At the anisotropic Eliashberg theory in PBEsol level, Ti3GeC2 (space group P63/mmc) shows an anisotropic Eliashberg Tc of 0.0 K.

At the r2SCAN level, Li2SrAl4 (space group R-3m) shows a r2SCAN square-wire resistivity ρ (w = 8 nm, T = 300 K) of 48.4 μΩ cm.

At the isotropic Eliashberg theory in PBEsol level, CaLaIn2 (space group I4/mmm) shows an isotropic Eliashberg Tc of 0.0 K.

At the PBE level, ScPt4Ag4 (space group I4/mmm) shows a net magnetic moment μ of 0.00 μB per atom.

According to r2SCAN, NaPd2Sb (space group Fm-3m) has a theoretical electronic band gap of 0.00 eV.

According to r²SCAN+rVV10, Bi2O2(C4O4) (space group P-1) has a net magnetic moment μ of 0.00 μB per atom.

At the r2SCAN level, RbKTe (space group P4/nmm) shows a clamped-ion permittivity ε∞ computed with the r2SCAN functional of 3.57.

According to r²SCAN+rVV10, NbS2F2 (space group P-1) (temperature: 300) has a vdW-corrected r2SCAN phonon thermal conductivity κph in the direction of best heat conduction at 300 K of 23.6 W/mK, an isotope-pure κph at T = 300 K, averaged over directions (BTE, r2SCAN) of 13.66 W/mK, a Γ_4ph/Γ_total of heat-carrying phonons at 300 K (r2SCAN, BTE) of 6 % and a phonon mean-free-path at a normalised accumulated thermal conductivity of 0.5 at 300 K (Peierls–Boltzmann equation, r²SCAN) of 78.6 nm.

According to rev-vdW-DF2, IrI3F2 (space group C2/m) has a volume per atom of 24.7 Å^3/atom.

According to an independent-particle absorption spectrum (r²SCAN, shifted to HSE06's gap), HgTe2O5 (space group Pbcn) has an optical anisotropy Δn (589 nm) of 0.025, a refractive index at a wavelength of 589 nm of 2.15 and a theoretical energy of the absorption threshold above the fundamental gap of 0.48 eV.

According to r²SCAN, of the electrons alone, at long wavelengths, RbLiPb2Te3 (space group P-6m2) has an optical birefringence of 0.557 and a refr. index of 2.916.

According to time-dependent LDA, Li3AlCl6 (space group R3) has a TDDFT principal electron energy-loss peak position of 18.7 eV.

At the r2SCAN level, ThHfSn (space group P4/nmm) shows a formation energy per atom of -0.47 eV/atom.

At the r2SCAN level, Nd2ThC3 (space group P-3m1) shows a density ρ of 8.11 g/cm³, a decomposition energy ΔEd (compound minus competing phases) of 293 meV/atom and a D(EF) of 0.80 per eV per atom.

According to PBEsol, lithium aluminum hexafluoride (space group C2) (remark: without LO-TO splitting) has a highest Γ-point phonon frequency of 613 cm⁻¹.

At the a learned potential, quasi-harmonic to first order, on a structure that the potential relaxed and DFT didn't level, PrPdCdZn3 (space group P-6m2) shows an average linear thermal expansion coefficient at 300 K (machine-learning potential) of 16.5 10⁻⁶/K, an average Grüneisen parameter at 300 K from a machine-learning potential of 2.05, a constant-volume temperature derivative of pressure at 300 K from a machine-learned force field of 4.40 MPa/K, a linear thermal expansion coefficient along the a axis at 300 K from a machine-learning potential of 19.5 10⁻⁶/K, a b-axis CTE at 300 K (ML potential) of 19.5 10⁻⁶/K and a thermal expansion coefficient along the c axis at 300 K from a machine-learned potential of 10.5 10⁻⁶/K.

At the r²SCAN, for the best-conducting or the mean polarisation level, LiWO3 (space group R3c) shows an energy ħω_pl of the lowest plasma resonance (highest-conductivity or mean polarisation) of 2.55 eV.

At the r2SCAN level, LaIn3O6 (space group R-3) shows a formation energy per atom of -2.25 eV/atom.

According to derived from perturbation theory for the dielectric response (r²SCAN), LiHg2InTe4 (space group I-42m) has a largest principal refractive index of 3.02 and a ⟨Z*⟩(In) of 2.77 e.

At the r²SCAN+rVV10 level, TlSr2BiS4 (space group P2/c) shows a density ρ of 5.51 g/cm³ and an atomization energy per atom of 4.12 eV/atom.

According to r²SCAN+rVV10, AgLuS2 (space group R-3m) has a volume per atom of 20.3 Å^3/atom.

According to r²SCAN+rVV10, Sr4IrPt3 (space group P-3m1) has a net magnetic moment μ of 0.00 μB per atom.

At the r²SCAN, of the electrons alone, at long wavelengths level, RbTaB2O6 (space group Cm) shows a refr. index of 1.756 and an optical birefringence of 0.058.

According to r²SCAN+rVV10, α-sodium aluminum dioxide has a net magnetic moment μ of 0.00 μB per atom.

According to HSE06, Cs2S2O5 (space group C2/c) has a theoretical direct band gap of 5.99 eV.

At the HSE06 level, CsRbPtC2 (space group P-3m1) shows a theoretical direct band gap of 1.87 eV.

According to r²SCAN, from the Fermi surface, ZrFeP (space group Pnma) has a directionally averaged Drude plasma energy of 1.97 eV.

According to r2SCAN, Li4(BH4)Cl3 (space group P63cm) has a volume per atom of 14.3 Å^3/atom.

According to r²SCAN+rVV10, ScI2Cl (space group Immm) has a net magnetic moment μ of 0.00 μB per atom.

At the HSE06 level, SrZnSbF (space group P4/nmm) shows a theoretical direct band gap of 0.56 eV, a density ρ of 5.52 g/cm³ and a decomposition energy ΔEd (compound minus competing phases) of 3 meV/atom.

According to HSE06, Na3RhF6 (space group Fm-3m) has a theoretical electronic band gap of 4.64 eV.

At the r2SCAN level, Th7Ru3 (space group P63mc) shows a volume per atom of 27.1 Å^3/atom.